Computed values

Calculations on the bond-breaking step N$_{2}$H$_{4}$* → NH$_{2}$NH* + H* on chlorine-precovered molybdenum (110), 8.9 Cl nm⁻² (surface cell area 1.12 nm²) with harmonic transition-state theory on r²SCAN+rVV10//rev-vdW-DF2 (remark: the same calculation in rev-vdW-DF2 missed its lab check on clean surfaces' barriers; the barrier may be too high, as the path starts above the reactants' lowest state; the layer rearranges into a higher form than its reference, and a lower one may exist) yield a log10 γ (reaction probability per gas-phase collision with the surface, no blocking by the layer, 300 °C) of -8.2. With optB88-vdW//rev-vdW-DF2, we obtain for an adlayer of Me-amd on Ru(0001) (1.59 nm² cell, Me-amd: N,N'-dimethylacetamidinate) (remark: not checked against measurements) an integral formation energy per adsorbate at 0.6 nm⁻² coverage, vs. CH$_{4}$(g), NH$_{3}$(g) and H$_{2}$(g) of 2.43 eV, an integral formation energy per adsorbate at 1.3 nm⁻² coverage, vs. CH$_{4}$(g), NH$_{3}$(g) and H$_{2}$(g) of 2.52 eV, an integral formation energy per adsorbate at 1.9 nm⁻² coverage, vs. CH$_{4}$(g), NH$_{3}$(g) and H$_{2}$(g) of 2.59 eV, an integral formation energy per adsorbate at 2.5 nm⁻² coverage, vs. CH$_{4}$(g), NH$_{3}$(g) and H$_{2}$(g) of 2.62 eV, an integral formation energy per adsorbate at 3.1 nm⁻² coverage, vs. CH$_{4}$(g), NH$_{3}$(g) and H$_{2}$(g) of 2.68 eV and an integral formation energy per adsorbate at 3.8 nm⁻² coverage, vs. CH$_{4}$(g), NH$_{3}$(g) and H$_{2}$(g) of 2.84 eV. Calculations on gas-phase ligand exchange between TaI$_{5}$ and AlH$_{3}$ to form TaHI$_{4}$ and AlH$_{2}$I with ωB97X-D3(BJ) yield a ΔS of reaction at 1 bar and 298 K of 29.8 J/(mol K) and a ZPE contribution to the enthalpy of reaction of 6.9 kJ mol⁻¹. With transition-state theory on optB88-vdW//r²SCAN+rVV10, we obtain for tetrakis(dimethylamido)hafnium adsorbed on a full inhibitor layer of trichloro(propyl)silane (bound by Si(nPr)Cl3 + H* → SiC3H7Cl2* + HCl; 2.6 per nm²) on amorphous Si3N4 with 4.3 NH2 and 4.3 NH per nm² (1.16 nm² cell, gas at 10 Pa) (remark: not checked against measurements; one patch of a glass that a learned potential made; the slab has a lower form; with estimated vibrations) a log10(equilibrium coverage) of the molecularly adsorbed species at 250 °C, as a fraction of sites and with reactions neglected of -5.6. Calculations on silicon substituting for aluminum adjacent to silicon substituting for aluminum (Si$_\text{Al}$–Si$_\text{Al}$) in alpha-aluminum(III) oxide (space group R$\bar{3}$c, #167) (in the q = -2 charge state) with r²SCAN (remark: such values missed their lab check) yield a ΔE$_{B}$(O 1s) relative to the perfect crystal (initial state, mean of 3 atoms 1.8 Å from the defect centre) of -0.22 eV, a ΔE$_{B}$(O 1s) relative to the perfect crystal (initial state, mean of 3 atoms 2.4 Å from the defect centre) of -0.45 eV, a ΔE$_{B}$(O 1s) relative to the perfect crystal (initial state, mean of 3 atoms 3.4 Å from the defect centre) of -2.18 eV and a ΔE$_{B}$(O 1s) relative to the perfect crystal (initial state, mean of 3 atoms 4.2 Å from the defect centre) of -0.70 eV. With LDA on r²SCAN+rVV10 geometries, we obtain for a free-standing (100) film of 8 cation layers cut from anatase (I41/amd) TiO2 (2×1 cell, with 4 × (O replaced by 2 F) on each face per 72 Å² cell) (remark: not checked against measurements) a γ$_{surf}$ (mean of both faces, relative to the crystal and free HF and H2O at 0 K) of -0.5 J/m2, a ΔE per O → 2 F exchange vs. the bare slab (HF in, H$_{2}$O out, negative if favorable) of -1.628 eV and a magnitude of the vacuum-level step across the film of 0.00 eV. With HSE06 on r²SCAN geometries, we obtain for a Zn atom (bonded to 4 O; 3.87 Å from the defect) at an O vacancy holding one H (charge -1; as H on metal; the missing O was bonded to 2 In and 2 Zn; nearest metals Zn at 1.6 Å, In at 1.9 Å, Zn at 2.3 Å, In at 2.8 Å and Zn at 3.5 Å) in amorphous mixed oxide of indium, gallium and zinc in the atomic proportions 1:1:2 (remark: such values missed their lab check; a learned potential made the glass; metals trap two of the electrons, and in HSE06 such forms are almost never as stable as charge +1) a ⁶⁷Zn quadrupole coupling constant (C_Q) of 21.5 MHz. With r²SCAN+rVV10, we obtain for one CH4 molecule in regular-density glassy SiO$_{2}$ (structure created by bond switching) (energetically preferred site in one glass model, centered 3.25 Å from the nearest atom of the unperturbed network, closest approach H–O at 2.41 Å) (remark: not checked against measurements; the glass is a bond-switching model) an insertion energy (from the gas phase, negative when bound) of -0.31 eV and a change in zero-point energy on dissolution of 0.05 eV. Calculations on the reaction Hf(NH2)Br* → Hf(HBr)(NH)* on Hf/N-terminated HfN(100) with harmonic transition-state theory on optB88-vdW//rev-vdW-DF2 (remark: the same calculation in rev-vdW-DF2 missed its lab check on barriers; the program warned about an electronic state; probably too high; only an estimate, as no saddle converged) yield a log10 of the forward rate constant in s⁻¹ at 200 °C of -16.1, a log10 of the forward rate constant in s⁻¹ at 300 °C of -10.7 and a log10 of the forward rate constant in s⁻¹ at 400 °C of -6.9. Calculations on the etch step (*Ge)(*Si)(*SiF)SiF + HF(g) → (*Si)(*SiF)SiF2 + *GeH (HF breaking the Si-Ge back bond; Ge in place of one of the site's Si neighbours) on F-terminated Si(100)-(2×1) (one F per dimer atom) (1.18 nm² surface cell) with HSE06-D3(BJ)//r²SCAN+rVV10 (remark: its k-points omit Γ, so the gap may be too wide) yield a calculated initial thin-slab band gap including surface states of 1.88 eV, a vacuum-aligned HOMO level of the starting slab of -7.11 eV, a lowest unoccupied orbital energy of the initial slab on the absolute vacuum scale of -5.23 eV, a calculated thin-slab energy gap at the reaction saddle point, taking surface states into account of 1.76 eV and a calculated electronic gap of the thin slab model with surface-bound products, counting surface states of 1.99 eV. Calculations on a free-standing (101)-cut membrane of rutile-structured GeO$_{2}$ (P42/mnm) comprising 6 cationic layers (2×1 lateral supercell (A = 46 Å²), top and bottom surfaces each carrying 5 H$_{2}$O) with one-shot HSE06 on r²SCAN+rVV10 orbitals and geometries (remark: not checked against measurements; some molecules are loosely bound and turn easily; sensitive to the arrangement of H; the k-mesh can miss a band edge) yield a mean ionization potential (IP) of the top and bottom surfaces of 7.94 eV, an average electron affinity (EA) of the top and bottom surfaces of 3.81 eV and a calculated bandgap energy (counting any surface states) of 4.1 eV. With r²SCAN, we obtain for an In atom (neighbours O at 2.07, 2.14, 2.14, 2.21 and 2.27 Å; nearest metal Ga at 2.98 Å; 2.26 Å from the defect) at an O vacancy (charge +1; the missing O was bonded to 3 In and 1 Zn; nearest metals In at 2.1 Å, In at 2.3 Å, Zn at 2.6 Å, In at 2.7 Å and Zn at 2.9 Å) in amorphous In-Ga-Zn oxide (In:Ga:Zn = 3:1:1) (remark: a learned potential made the glass; it may ionize in a larger cell; this form is never the stable one in HSE06) an integrated s spin density within the atom's PAW sphere of 0.033 electrons, a p-projected spin density integrated over the atomic PAW sphere of 0.016 electrons and a d-projected spin population within the atomic PAW sphere of 0.003 electrons. With PBE0-D3(BJ), we obtain for gaseous Fe(OAc)2 a molecular dipole moment of 0.10 D, a highest occupied molecular orbital eigenvalue, ε$_{HOMO}$ of -6.53 eV, a calculated HOMO-LUMO separation of 4.71 eV, a zero-point vibrational energy (ZPVE) of 268.5 kJ mol⁻¹, a S⦵(298 K) of 456 J/(mol K) and a harmonic frequency of the strongest IR band of 1526 cm^-1. Calculations on an O atom (bonded to 2 In, 1 Ga and 1 Zn at 1.89 to 2.31 Å) in amorphous InGaZnO4 of low density (5.24 g/cm³) (defect-free, quenched sample 7) with HSE06 on r²SCAN geometries (remark: such values missed their lab check; a learned potential made the glass; the sign means little, as η is near 1) yield a ¹⁷O quadrupolar coupling constant C_Q of -2.09 MHz. Calculations on a vertical heterostructure of one MoSe$_{2}$ monolayer on one polar α-In$_{2}$Se$_{3}$-type Ga$_{2}$Se$_{3}$ monolayer (MoSe$_{2}$ (2×2) rotated 30° on the four-coordinate face of the polar monolayer (√3×√3), the latter strained to match and polarized toward the interface) with r²SCAN+rVV10 (remark: not checked against measurements) yield an interlayer BE of 14.74 meV/Å², a distance from the top atomic plane of the lower layer to the bottom atomic plane of the upper layer of 3.550 angstrom, an out-of-plane electrostatic potential difference Δφ, vacuum above minus below of 1.191 V and an electron transfer to MoSe$_{2}$ from the polar layer of 1.51 ×10¹² cm⁻². Calculations on substitutional Ni on Si sites at the (112)[1$\bar{1}$0] symmetric tilt grain boundary of C11b-MoSi$_{2}$ (substitutional at the most open Si site, one solute per 0.82 nm²) with r²SCAN (remark: not checked against measurements) yield a segregation energy E$_{seg}$ (zero: solute substituting in bulk MoSi$_{2}$, negative: bound) of -0.47 eV. Calculations on H_S in free-standing monolayer GaS with dielectric-dependent range-separated hybrid r²SCAN (remark: such values missed their lab check) yield a (0/+) donor level above the valence band of 2.11 eV, a (0/+) donor level below the conduction band of 2.18 eV, a Fermi-level position of the +1/0 charge-state transition, with the vacuum level as zero of -5.23 eV, a (-/0) acceptor level above the valence band of 2.47 eV, a (-/0) acceptor level below the conduction band of 1.82 eV and a Fermi-level position of the 0/-1 charge-state transition, with the vacuum level as zero of -4.87 eV. Calculations on AlCl adsorbed on θ-CuAl$_{2}$(001) with Al termination with rev-vdW-DF2 yield a shortest Al-Cu distance (adsorbate Al, surface Cu) of 2.62 angstrom, a minimum Al-Al bond length between adsorbate and surface of 2.69 angstrom, a shortest Cl-Al distance (adsorbate Cl, surface Al) of 2.38 angstrom and an adsorbate Al–Cl bond length of 2.41 angstrom. With CCSD(T)//ωB97X-D3(BJ), we obtain for the dissociative (e,2e) reaction of gas-phase BF(NH$_{2}$)$_{2}$ leading to neutral B(NH$_{2}$)$_{2}$ and the F⁺ ion (remark: not checked against measurements) a thermochemical onset at 0 K of 24.55 eV. With r²SCAN+rVV10, we obtain for HfO$_{2}$, polar orthorhombic Pca21 structure, O sublattice 3.12% vacant with no charge compensation (pseudomorphic to the polar phase's (111) plane biaxially strained by -2%, adopting its own minimum-energy orientation, Hf$_{32}$O$_{62}$ cell) (remark: some Bader basins have no nucleus) a mean Hf charge state from Bader partitioning, positive for electron loss of 2.65 e and a mean O charge state from Bader partitioning, positive for electron loss of -1.36 e. With a collision-limit estimate on ωB97M-V//PBE0-D3(BJ), we obtain for the gas-phase reaction ZrCl3(OiPr) → ZrCl2(OiPr) + Cl (remark: not checked against measurements) an upper bound on log10(k∞/s⁻¹) at 200 °C of -36.5, an upper bound on log10(k∞/s⁻¹) at 300 °C of -27.2 and an upper bound on log10(k∞/s⁻¹) at 400 °C of -20.6. Calculations on the reaction GaBr$_{2}$I(g) → GaBr$_{2}$(g) + I(g) with B2GP-PLYP-D3(BJ)//ωB97X-D3(BJ) (remark: not checked against measurements) yield a bond dissociation energy (BDE) at 0 K of 2.88 eV. With ωB97M-V/C-PCM//B3LYP-D4, we obtain for the aqueous oxidation of the Si-Sb bond of SiH2(OH)-SbH2 (a cluster model of antimony-doped silicon) by H2O2 (with 3 extra water molecules treated explicitly, 1 mol L⁻¹ etchant, oxidation via a multistep mechanism) (remark: this method missed its lab check; in ωB97M-V/SMD it lies below a neighboring minimum, so is no barrier from that side) a ΔG$_{TS1}$ referenced to the separate reactants (Si–O bond making and H transfer, T = 25 °C) of 80.2 kJ mol⁻¹. Calculations on L12 HfIr$_{3}$ (r2SCAN-relaxed structure) with r²SCAN yield a ρ₀λ product (constant mean free path approximation) of 8.45 ×10⁻¹⁶ Ω m².